Calculations on an O atom (bonded to 3 In and 1 Zn at 1.97 to 2.40 Å) in amorphous indium-zinc oxide (1:2 In:Zn) (defect-free, quenched sample 1) with HSE06 on r²SCAN geometries (remark: such values missed their lab check; a learned potential made the glass) yield a quadrupole coupling C_Q of ¹⁷O of 2.96 MHz.

With r²SCAN+rVV10, we obtain for pyridine adsorbed on Si(100)-(2×1), with one Cl on each dimer atom (coverage 0.85 per nm², intact) a shortest nonbonded distance from adsorbate N to surface Cl of 3.26 Å.

Calculations on the reaction Mo(CO)6 → Mo(CO)5* + CO at a full inhibitor layer of 1,2,4-triazole (bound by triazole + NH2* → C2H2N3* + NH3; 3.4 per nm²) on a-Si3N4 with 4.3 NH2/nm² and 4.3 NH/nm² (1.16 nm² cell) with ωB97M-V//r²SCAN+rVV10 (remark: not checked against measurements; its edge-sharing tetrahedra may be unusually reactive; one patch of a glass that a learned potential made; the slab has a lower form) yield a transition-state energy (relative to the separated reactants) of 0.83 eV, an activation barrier (from the adsorbed state) of 1.58 eV, a shift of the transition-state energy by the inhibitor (inhibited less uninhibited surface, each at its best site) of 0.27 eV, a reaction energy (from the separated reactants to the adsorbed products) of 0.56 eV and a reaction energy (from the separated reactants to the separated products) of 0.71 eV.

Calculations on the reaction O-H* + HfCl4 → O-HfCl3* + HCl on amorphous MoO3 with 4.1 OH per nm² (a model of molybdenum's native oxide) (1.46 nm² cell) with rev-vdW-DF2//r²SCAN+rVV10 (remark: r2SCAN+rVV10 missed its lab check on barriers; one patch of a glass that a learned potential made) yield an activation barrier (from the adsorbed state) of 0.36 eV and a transition-state energy (relative to the separated reactants) of -0.49 eV.